Computed values

O-site F dopant in amorphous InGaZnO (In/Ga/Zn = 4/2/3), at an O site originally bonded to In at 2.05 Å, In at 2.10 Å, In at 2.11 Å by hybrid DFT (HSE06) (remark: a learned potential made the glass; not checked against measurements; one site in one model) -> transition level below conduction band (+1/-1) -0.69 eV
gas-phase reaction HF + Si(OH)3(Si(OH)3) → SiH(OH)3 + SiF(OH)3, second reactant: a molecular model of an oxygen vacancy, which is an Si-Si bond; surface modeled: silica by ωB97M-V//ωB97X-D3(BJ) (remark: not checked against measurements) -> activation enthalpy at 298 K (from separated reactants, singlet path) 98.9 kJ/mol
beta-Si3N4 (P63/m, #176), Ta_{i} defect, charge -2, spin 1/2, about C1 symmetry, nucleus: Si with 4 N at 1.83 to 1.93 Å, 2.85 Å from the atom with the most spin by hybrid DFT (HSE06) (remark: a lower, rearranged state exists; the isotropic part lacks core polarization) -> principal ²⁹Si hyperfine value (smallest in size) 37.4 MHz, principal ²⁹Si hyperfine value (middle in size) 39.3 MHz, principal ²⁹Si hyperfine value (largest in size) 42.8 MHz
the gas-phase reaction NbBr5 → NbBr4 + Br by ωB97M(2)//PBE0-D3(BJ) (remark: not checked against measurements) -> bond dissociation enthalpy at 298 K 212.9 kJ/mol
Pt (Fm-3m), free-standing 3.05 nm thick (110) film, 22 atomic layers, 300 K, current along [1-10], by projection on atomic spheres by DFT-PBEsol -> share of the ballistic conductance (layer 7 from the top) 4.5 %, share of the ballistic conductance (layer 8 from the top) 4.5 %, share of the ballistic conductance (layer 9 from the top) 4.5 %, share of the ballistic conductance (layer 10 from the top) 4.4 %, share of the ballistic conductance (layer 11 from the top) 4.6 %
anatase-phase TiO2, (001) film strained 50% of the way to the lattice of LaNiO3, space group I41/amd, the ideal anatase cell's axes a ≤ b by PBEsol on r2SCAN+rVV10 geometries (remark: not checked against measurements) -> mean Born effective charge of Ti along a 6.55 e, mean Born effective charge of Ti along b 6.55 e, mean Born effective charge of Ti along c 5.76 e, mean Born effective charge of O along a -3.27 e, mean Born effective charge of O along b -3.27 e, mean Born effective charge of O along c -2.88 e
diamond cubic Si (Fd-3m, #227), Rh_{Si} defect, charge +1, no free-carrier scattering by HSE06 (partly with r2SCAN force constants) + T-matrix and Boltzmann transport (remark: the same calculation in r2SCAN missed its lab check on dopants that give free carriers; from a small supercell, whose images affect the defect strongly) -> lattice thermal conductivity at 300 K (1e17 defects/cm³) 173 W/(m K), lattice thermal conductivity at 300 K (1e18 defects/cm³) 167 W/(m K), lattice thermal conductivity at 300 K (1e19 defects/cm³) 141 W/(m K), lattice thermal conductivity at 300 K (1e20 defects/cm³) 79.5 W/(m K), lattice thermal conductivity at 300 K (1e21 defects/cm³) 27.7 W/(m K)
tetragonal BeTa2 (I4/mcm, #140) by hybrid DFT (HSE06) (remark: not checked against measurements) -> product ρλ of resistivity and mean free path (constant mean free path, along a) 15.5 ×10⁻¹⁶ Ω m², product ρλ of resistivity and mean free path (constant mean free path, along c) 10.3 ×10⁻¹⁶ Ω m², product ρλ of resistivity and mean free path (constant mean free path, averaged over directions) 13.3 ×10⁻¹⁶ Ω m²
GaAs:Si (F-43m, N_Si = 3.4×10²⁰ cm⁻³, 1.56% of As sites), periodic array of neutral dopants, at the undoped r2SCAN lattice, no spin-orbit coupling by DFT (r2SCAN) (remark: not checked against measurements) -> Fermi level below the valence band edge (undoped host with as many holes in rigid bands) 0.143 eV, density of states at the Fermi level (undoped host with as many holes in rigid bands) 3.7e+21 per eV per cm³
bare (010) surface of NiSi (space group Pnma, b < a and b < c), surface Ni atom (bonded to 4 Si, and to S of the adsorbate; 0.1 Å above the adsorbate-free surface's top heavy atom) beside intact adsorbed COS, coverage 0.89 per nm² by PBEsol ΔSCF on r2SCAN+rVV10 geometries (remark: its lab check passed, but had no case like this; the thin slab distorts; the surface is metastable, as it has a lower form) -> core-level Ni 2p3/2 binding-energy shift (relative to the substrate's own line) -0.75 eV
isolated O⁰–Os⁰ atom pair, lowest electronic state found, relative to the separate atoms by scalar-relativistic r2SCAN (remark: not checked against measurements) -> interaction energy (0.2 Å apart) 9487.7 eV, interaction energy (0.25 Å apart) 5829.4 eV, interaction energy (0.3 Å apart) 3778.2 eV, interaction energy (0.35 Å apart) 2517.5 eV, interaction energy (0.4 Å apart) 1734.7 eV, interaction energy (0.45 Å apart) 1233.2 eV
O-site N dopant in amorphous InGaZnO (In/Ga/Zn = 2/1/3), at an O site originally bonded to Ga at 1.86 Å, Zn at 1.95 Å, Ga at 1.95 Å, Fermi level at the conduction band minimum, against ½N2 and ½O2 by DD-PBE0 (remark: a learned potential made the glass; not checked against measurements, and a related check on crystals missed; a single hole may be bound too weakly; one site in one model) -> formation energy (charge 0) 4.62 eV
cubic Y2O3 (Ia-3, #206), N_{i} defect by hybrid DFT (HSE06) (remark: a lower state may be missing; the host's gap may be too narrow; this method missed its lab check) -> transition level above valence band (+3/+2) 0.76 eV, transition level below conduction band (+3/+2) 4.90 eV, transition level above valence band (+2/0) 2.01 eV, transition level below conduction band (+2/0) 3.65 eV, transition level above valence band (0/-1) 3.00 eV, transition level below conduction band (0/-1) 2.66 eV
gas-phase reaction Si(NHtBu)(OMe)3 → Si(OMe)3 + NHtBu by ωB97M-V//PBE0-D3(BJ) (remark: not checked against measurements) -> bond dissociation enthalpy at 298 K 468.8 kJ/mol, Gibbs energy of reaction at 298 K and 1 bar 408 kJ/mol, Gibbs energy of reaction at 500 K and 1 bar 365 kJ/mol, Gibbs energy of reaction at 700 K and 1 bar 322 kJ/mol
H2SO4-promoted Si–O hydrolysis in water of Si(CH3)(OH)2-OSiH3 (a cluster model of low-k organosilicate glass), 3 further explicit waters, etchant at 1 mol/L, its parts already together, associative path by ωB97M-V/SMD//B3LYP-D4 (remark: this method missed its lab check) -> electronic energy of the product complex relative to the separated reactants -33.4 kJ/mol
glassy InGaZnO4, O atom (bonded to 2 Ga and 1 Zn; 3.70 Å from the defect) at interstitial H (charge -1; as a hydroxyl; nearest metals Ga at 2.5 Å, Ga at 2.7 Å, In at 2.8 Å, Ga at 3.2 Å and Zn at 3.2 Å) by DFT (r2SCAN) (remark: not checked against measurements; a learned potential made the glass; it may ionize in a larger cell; metals trap two of the electrons, and in HSE06 such forms are almost never as stable as charge +1; includes a lasting rearrangement of the glass; without the cell's charged background, about 0.2 eV higher per unit of positive charge; with the core hole its sign may differ) -> initial-state O 1s binding-energy shift (relative to its element's mean in the defect-free film) -0.50 eV, initial-state O 1s binding-energy shift (relative to the same atom without the defect) 0.09 eV